Simulation summary

According to rev-vdW-DF2, CHCHNH₂ on Al-terminated Ni₂Al₃(101̄1) has a shortest interfacial C–Al bond, adsorbate C to surface Al of 1.97 Å, a shortest interfacial N–Al bond, adsorbate N to surface Al of 1.99 Å, a largest C-H bond length inside the adsorbate of 1.11 Å, an adsorbate C–C bond length of 1.51 Å, a carbon–nitrogen bond length in the adsorbate of 1.53 Å and a nitrogen–hydrogen bond length in the adsorbate of 1.03 Å.